| crystal | case | theory | remark | result |
|---|---|---|---|---|
| non-crystalline In–Ga–Zn oxide with [In]:[Ga]:[Zn] = 2:3:1 | O atom (bonded to 2 Ga and 1 Zn; 2.71 Å from the defect) at an O vacancy (charge +2; the missing O was bonded to 2 Ga and 1 Zn; nearest metals Ga at 2.0 Å, Zn at 2.1 Å, Zn at 2.7 Å, Ga at 3.2 Å and Ga at 3.2 Å) | DFT (r2SCAN) | such values missed their lab check; a learned potential made the glass; includes a lasting rearrangement of the glass | C_Q (e²qQ/h) of ¹⁷O 4.85 MHz; η (EFG) 0.54 |
| baddeleyite-type HfO2 | Ba at the Hf position next to F at the O position, charge -3, on the O site with 3 Hf at 2.04 to 2.14 Å, atom: F with 2 Hf at 2.04 to 2.28 Å, 3 O at 2.26 to 2.58 Å and 1 Ba at 2.51 Å, part of the defect | DFT (r2SCAN) | - | net Bader charge on F in the ground state -0.81 e |